Simulation summary

## S at the Σ9 (114)[1-10] symmetric tilt grain boundary in bcc W, one solute atom per 0.85 nm²
r2SCAN results
remark: only its sign was checked against measurements
Rice-Wang change in cleavage work per impurity atom (negative when embrittling), impurity at its minimum-energy site on either cleaved surface: -2.61 eV
change in work of separation per unit area (solute at its most stable site on either fracture surface): -0.49 J/m^2

## solute Ni at a Σ = 3 (110) twist boundary in BCC Mo, areal solute density 1/0.84 nm⁻²
r2SCAN results
remark: only its sign was checked against measurements
Rice-Wang change in cleavage work per impurity atom (negative when embrittling), impurity at its minimum-energy site on either cleaved surface: -0.38 eV
change in work of separation per unit area (solute at its most stable site on either fracture surface): -0.07 J/m^2

## Nb at the coincidence interface of Ru(0001) with Ta-terminated WC-type TaN(0001), one solute atom per 1.01 nm², matched at 16:13 surface cells, rotated by 13.9°, TaN strained by 2.2% and 2.2%
PBEsol results
remark: the same calculation in r2SCAN missed its lab check; an idealized interface, with no sites tried inside the TaN; the conductor would break within itself first
Rice-Wang ΔW_sep per solute, solute retained on the cleaved TaN surface (< 0 embrittling): 1.64 eV

## fcc Ir Σ5 (001) twist grain boundary containing Mg, areal solute density 1/0.74 nm⁻²
RPBE results
remark: only its sign in r2SCAN was checked against measurements
Rice-Wang change in work of separation per solute atom, solute left in its as-cleaved position (negative if embrittling): -0.32 eV

## Si at the coincidence boundary between Ru (0001) and TiN (001), one solute atom per 1.01 nm², with TiN strained 3.1% and -0.2% to fit a 16:11 surface-cell match at 4.3° rotation
PBEsol results
remark: the same calculation in r2SCAN missed its lab check; an idealized interface, with no sites tried inside the TiN
effect of solute on work of separation, per solute atom, Rice-Wang (positive = cohesion-enhancing, negative = embrittling), Ru-side fracture surface carrying the solute: 0.01 eV

## W at the Ir(111)‖3C-SiC(111) coincidence interface, SiC being Si-terminated, one solute atom per 0.77 nm², with SiC strained 1.9% and 1.9% to fit a 4:3 surface-cell match at 30° rotation
PBEsol results
remark: the same calculation in r2SCAN missed its lab check; an idealized interface, with no sites tried inside the SiC; the conductor would break within itself first; includes a transfer of charge that parted faces wouldn't have
Rice-Wang ΔW_sep per solute, solute retained on the cleaved SiC surface (< 0 embrittling): 3.80 eV

## Hf at the Σ9 (221)[1-10] symmetric tilt grain boundary in fcc Cu, one solute atom per 0.77 nm²
PBEsol results
remark: only its sign in r2SCAN was checked against measurements
Rice-Wang change in work of separation per solute atom, solute left in its as-cleaved position (negative if embrittling): 0.62 eV

## Co segregant at the O-terminated Ir(111)/SiO2(0001) coincidence interface (SiO2 as α-quartz), one solute atom per 0.83 nm², with SiO2 strained -0.4% and -0.4% to fit a 13:4 surface-cell match at 13.9° rotation
PBEsol results
remark: the same calculation in r2SCAN missed its lab check; an idealized interface, with no sites tried inside the SiO2; the partner has distorted; the fracture surfaces are metastable; the bare oxygen-rich face may have a lower form
effect of solute on work of separation, per solute atom, Rice-Wang (positive = cohesion-enhancing, negative = embrittling), Ir-side fracture surface carrying the solute: -0.10 eV